compound, case, functional, remark, electron barrier (interface that the polarization points away from) [eV], electron barrier (interface that the polarization points toward) [eV], hole barrier (interface that the polarization points away from) [eV], hole barrier (interface that the polarization points toward) [eV]
zero-bias junction of FE Hf0.5Zr0.5O2(001) (Pca2_1) with Ti-terminated TiN(111) on both sides, "8 cation planes thick, ordered alloy, rock-salt TiN strained to fit the film, abrupt single-domain model, polarization counted from cubic fluorite, with Mo in place of the metal of the electrode's first plane at its top interface, polarized toward the top interface", HSE06 band edges on the r2SCAN+rVV10 line-up, this method missed its lab check, 1.41, 2.37, 4.38, 3.42